Computed values

the 180° domain wall on (11-20) in wurtzite Al0.333Ga0.667N (the armchair inversion boundary, one random arrangement of 240 sites) was studied in HSE06 on r2SCAN+rVV10 geometries (remark: not checked against measurements), where its DW energy equals 349 mJ/m² and its average Peierls-type barrier for one-step motion of a flat domain wall equals 344 mJ/m². Within r²SCAN, a self-trapped-hole peroxide center with net charge +2 in amorphous In-Ga mixed oxide ([In]:[Ga] = 1:5) (in a few-Å radius around an O site at the VB edge, original nearest neighbors Ga 1.81 Å, Ga 1.98 Å, In 2.07 Å) (remark: a learned potential made the glass; not checked against measurements, and a related check on crystals missed; a single hole may be bound too weakly; one site in one model; the holes would rather be in the valence band) is found to have a (2+/+) defect level below the bottom of the conduction band of 2.09 eV and a (2+/+) defect level above the top of the valence band of -0.02 eV. an isolated Co⁰–Sb⁰ atom pair (lowest-energy spin-unrestricted solution found) was studied in scalar-relativistic r2SCAN (remark: spin-contaminated, so the true ground state's may differ), where its net unpaired electron count at an internuclear distance of 1.8 Å equals 2 and its net unpaired electron count at an internuclear distance of 2 Å equals 2. Within r2SCAN+rVV10//rev-vdW-DF2, HCN* → CH* + N* on Al/Rh-terminated RhAl(110) (remark: not checked against measurements) is found to have a ΔE_rxn (species adsorbed separately) of 0.74 eV.